Computed values

With GGA-PBEsol, we obtain for a slab model of the (010) surface of Sr$_{3}$Al$_{2}$Ge$_{2}$ (about 7 Å thick, with In for the outermost Al) a calculated band gap of 0.0 eV.
With HISS, we obtain for a Ti$_{4}$Ir$_{2}$Co(10-11) slab [R-3m] (10.9 Å film) a calculated band gap of 0.0 eV.
Calculations on an InGa$_{4}$NAs$_{4}$(11-20) slab [R3m] (5.9 Å film) with LDA yield a calculated band gap of 0.6 eV.
With r²SCAN, we obtain for a RuNi$_{4}$Al$_{5}$(100) slab [C2/m] (5.9 Å film) a calculated band gap of 0.0 eV.